Calculated properties

We ran ωB97M-V//ωB97X-D3(BJ) on the breakup of the free As(OH)⁺ cation into a neutral As atom and the fragment ion OH⁺ (remark: not checked against measurements) and found that its dissociation energy at 0 K is 7.89 eV.

We ran r2SCAN+rVV10 on the reaction Si-CH3 + H2S → Si-SH + CH4 of one molecule with one Si-CH3 bond in hydrogenated amorphous silicon carbonitride (SiCN:H) with 39% H (modelled as Si36N22C28H54) (at one 1.87 Å bond picked for a low transition state, with the attacked Si bonded to 1 N and 3 C, and the leaving C to 3 H and 1 Si at angles of 111°, 111° and 112° to the bond, at the transition state) (remark: the glass is a bond-switching model; the highest of 2 saddles; a higher saddle may lie on the way) and found that its wavenumber of the imaginary mode with the remaining glass immobilised is 302 cm⁻¹, its d(Si–C) between the attacked and leaving atoms is 2.22 Å, its Si(attacked)–S(molecule) distance is 3.72 Å, its S–H distance (S from the molecule, H the transferred atom) is 1.97 Å and its separation between the departing carbon and the hydrogen being transferred is 1.22 Å.

When trichloro(cyclopentadienyl)hafnium adsorbed on a full inhibitor layer of (dimethylamino)trimethylsilane (bound by SiMe3(NMe2) + H* → SiC3H9* + C2H7N; 2.8 per nm²), less one molecule per cell, on amorphous SiO2 surface with an OH density of 4.1 nm⁻² (1.45 nm² of surface per supercell) is calculated with transition-state theory on rev-vdW-DF2//r2SCAN+rVV10 (remark: not checked against measurements; one patch of a glass that a learned potential made; the slab has a lower form; with estimated vibrations), the activation energy of non-dissociative desorption at 250 °C (Arrhenius) is 0.56 eV, the log10[k_des,mol (s⁻¹)] at 150 °C is 11.0 and the log10[k_des,mol (s⁻¹)] at 250 °C is 12.3.

When the gas-phase reaction ScCp2Cl → ScCp2 + Cl is calculated with CCSD(T)//PBE0-D3(BJ) (remark: not checked against measurements), the ΔH_298K of reaction is 494.6 kJ/mol.

We ran r2SCAN + defect scattering theory on a Rh-for-Ti substitution in titanium disilicide (TiSi2) in Fddd, No. 70 (axes labelled so that c > b > a) (remark: not checked against measurements) and found that its average residual resistivity per at.% over crystal directions, dilute limit is 33.1 μΩ cm per at.%, its dilute-limit defect resistivity per at.% for current along a is 29.3 μΩ cm per at.%, its residual resistivity increase per at.% of defects along [010], dilute limit is 34.7 μΩ cm per at.% and its dilute-limit defect resistivity per at.% for current along c is 35.4 μΩ cm per at.%.

When Cl trapped at a vacancy of Ta in Ta2N in P-31m (Cl next to 5 Ta and 4 N) is calculated with r²SCAN, the Bader charge on Cl is -0.77 e and the Bader atomic volume of chlorine is 16.2 Å³.

We ran r2SCAN+rVV10 on a Mo atom (bonded to 2 O and 2 Cl, and to 2 O of the surface) of intact adsorbed MoO2Cl2 on bare, unpassivated (-111) surface of the monoclinic polymorph of HfO2 (areal coverage of 0.76 per square nanometer) and found that its height above the topmost non-hydrogen atom of the adsorbate-free surface is 1.3 Å.

We ran transition-state theory on rev-vdW-DF2//r2SCAN+rVV10 on H2O adsorbed on a full inhibitor layer of hexafluoroacetylacetone (enol) (bound by Hhfac → C5HO2F6* + ½ H2; 2.5 per nm²) on clean (0001) surface of ruthenium (1.57 nm² of surface per supercell) (remark: r2SCAN+rVV10 missed its lab check on layers' densities and losses; includes a rearrangement of the surface) and found that its activation energy of non-dissociative desorption at 250 °C (Arrhenius) is 0.61 eV, its log10[k_des,mol (s⁻¹)] at 150 °C is 9.8, its log10[k_des,mol (s⁻¹)] at 250 °C is 11.2, its log10[k_des,mol (s⁻¹)] at 350 °C is 12.1 and its log10[k_des,mol (s⁻¹)] at 450 °C is 12.8.

We ran PBE0-D3(BJ)/SMD//B3LYP-D4 on the reaction of Ti(OH)3-NHTi(OH)3 (a model cluster for the oxidized titanium nitride surface) with H2O2 in water that breaks the Ti–N bond without O–O cleavage (3 additional explicit waters, etchant concentration 1 mol/L, via initial coordination of the entering group to the metal) (remark: this method missed its lab check; includes the metal's uptake of water; the metal may hold too few waters; forms with a further bridge, which can be much lower, were left out) and found that its relative Gibbs energy of TS4 (Ti-N bond breaking, 25 °C, separated reactants set to zero) is -21.0 kJ/mol and its G(product complex) − G(separated reactants) at 25 °C is -77.9 kJ/mol.

When a Zn atom (neighbours O at 1.94, 1.95 and 2.01 Å; nearest metal Ga at 2.90 Å; 1.91 Å from the defect) at an O vacancy (charge +1; the missing O was bonded to 2 Ga and 2 Zn; nearest metals Ga at 1.6 Å, Zn at 1.9 Å, Zn at 2.4 Å, Ga at 2.4 Å and Zn at 3.5 Å) in amorphous InGaZnO4 is calculated with r²SCAN (remark: a learned potential made the glass; this form is never the stable one in HSE06), the local s spin magnetization inside the PAW sphere is 0.046 electrons, the p component of the local spin magnetization in the PAW sphere is 0.048 electrons and the spin-up minus spin-down d occupation in the atom's PAW sphere is 0.009 electrons.

We ran ωB97M-V//ωB97X-D3(BJ) on gaseous RuF(OH)⁻ (anion of: fluoro(hydroxo)ruthenium) and found that its ground-state multiplicity is 4.

When the gas-phase dissociation SiClBrI⁻ → SiClI + Br⁻ is calculated with ωB97M-V//ωB97X-D3(BJ) (remark: not checked against measurements), the dissociation energy at 0 K is 2.03 eV.